LAK gives Hf9TaNb2O3 (space group P-3m1) (remark: doubtful: it includes the strain energy of another functional's geometry) an excess enthalpy over a mechanical mixture of Pm-3m Hf3NbO and Pm-3m Hf3TaO of -0.754 meV atom⁻¹.